Computed values

Task: estimate the r2SCAN meta-GGA result for Nb7W (I4/mmm).
Answer: reflectivity (450 nm) 57 %, reflectivity (550 nm) 55 %, reflectivity (633 nm) 57 % and reflectivity (650 nm) 57 %